Calculated properties

ωB97X-D3(BJ) gives the vapor-phase oxidative insertion of the acetylacetonate complex Cu(acac) into SiH$_2$Cl$_2$ yielding Cu(SiH$_2$Cl)(acac)Cl (acac: acetylacetonate) (remark: a species has a lower, rearranged form; a species is a high-lying triplet, not what would really form) a Hirshfeld charge of the copper atom in the product of 0.57 e.